DFT results

Cr6FeCoB4 (Amm2), -0.8% biaxial strain in the (001) plane
functional: PBEsol
density of states within about 0.4 eV of the Fermi level: 0.750 states/eV per atom
energy relative to the unstrained cell: 2.359 meV/atom
mean in-plane stress, positive in tension: -5.215 GPa

lanthanum oxyorthosilicate (La2SiO5) (C2/c)
functional: r²SCAN
lowest optical phonon at the zone centre (negative if imaginary): 47.10 cm⁻¹
mean electronic relative permittivity: 3.354
long-wavelength refractive index (mean over directions): 1.831
experiment: La2SiO5 (P21/c): refractive index 1.875 (at 589 nm, greatest principal value)

Ti3Co3GeSi2 (P-6), uniaxial [0001] strain of +3%
functional: LDA
density of states within about 0.2 eV of the Fermi level: 0.698 states/eV per atom

Hf2ReMn3 (R-3m)
functional: r²SCAN
net moment: 0.72 μB/atom